formula & symmetry & method & result & measured \\
\hline
ZrNb$_{6}$ & #139 & PBEsol with the coupling to phonons & electronic heat capacity coefficient γ$_{el}$ 73.52 mJ/(mol K²) & - \\
Rb$_{2}$LiYF$_{6}$ & #225 & HSE & computed direct gap E$_{g}$^dir 9.35 eV & - \\
LaAcO$_{2}$Te & #65 & DD-r2SCANH with spin-orbit coupling & DD-r²SCANH direct–fundamental gap difference E$_{g}$,dir − E$_{g}$ 0.09 eV & - \\
sodium zirconium chloride & #19 & r2SCAN+rVV10 & formation energy from the elements -2.19 eV atom⁻¹ & Na2ZrCl6 (P-3m1): formation enthalpy = -1835 kJ/mol (298 K) \\
LaFeO$_{4}$ & #141 & r2SCAN+U & formation energy from the elements -2.17 eV atom⁻¹ & - \\
BaTe6 & P4/mmm & r2SCAN+rVV10, for the best-conducting or the mean polarisation & E$_{pl}$ of the lowest plasmon mode (best-conducting or average polarization) 13.49 eV & - \\
PtCu$_{7}$ & #225 & r2SCAN+rVV10, from the optical spectrum & Drude plasma energy ħω_p 6.22 eV & - \\
Zn$_{2}$SeIBr & #105 & HSE06+D3 & net magnetic moment μ 0.00 μB per atom & - \\